At the rMS-RPBEl level, Fe8Al2Si (C2/m) (spins alternating (010) planes) (remark: doubtful: it includes the strain energy of another functional's geometry) shows an E − E<sub>FM</sub> (reference started ferromagnetic) of 86.06 meV per Fe atom.

According to rVV10, Nb2SSeTe2 (P3m1) (+1% biaxial strain in the (0001) plane, other dimensions held) has an average DOS within approximately ±0.4 eV of the Fermi level of 0.780 states/eV per atom, a strain-induced change in total energy of 2.439 meV/atom and a mean in-plane stress σ<sub>∥</sub> (positive = tensile) of 1.472 GPa.

According to HSE, Al<sub>6</sub>N<sub>2</sub>P<sub>3</sub>As (P3m1, trigonal) (under 4 GPa) has a theoretical minimum direct band gap of 0.232 eV.

At the r²SCAN level, Ir<sub>3</sub>Co (Pm-3m, cubic) shows a lattice parameter along the a axis of 3.767 Å, a ρ of 19.74 g/cc, a ⟨d<sub>NN</sub>⟩ of 2.664 Å, a min. Ir–1NN distance of 2.664 Å and a distance from iridium to the furthest atom in its first coordination sphere of 2.664 Å.